Computed values

Crystal; Symmetry; Case; Method; Lowest optical phonon at the zone centre (negative if imaginary) [cm⁻¹]
wurtzite CuCl; P63mc; -1% biaxial strain in the (0001) plane; PW91; 35.32